Crystal, Symmetry, Theory, Result
SnIn₁₀S₁₄, "Pm, monoclinic", "the study of doping limits (r²SCAN, against HSE06's band edges)", n-type doping limit below the conduction band minimum 0.70 eV; E_pin(p-type) − E_VBM 1.09 eV
pseudocubic Si₃P₄, "P4̄3m, cubic", "the study of doping limits (r²SCAN+rVV10, against HSE06's band edges)", "n-type doping limit below the conduction band minimum -1.57 eV; E_pin(p-type) − E_VBM 0.11 eV; lower of the two doping limits, each measured into the gap from its band edge -1.57 eV"
AlNaSe₂, "I4/mcm, tetragonal", "the study of doping limits (r²SCAN, against HSE06's band edges)", n-type doping limit below the conduction band minimum 1.39 eV
CdLuCsTe₃, "Cmcm, orthorhombic", "the study of doping limits (r²SCAN+rVV10, against HSE06's band edges)", "n-type doping limit below the conduction band minimum 0.47 eV; E_pin(p-type) − E_VBM -0.33 eV; max(n-type doping limit below CBM, p-type doping limit above VBM) 0.47 eV"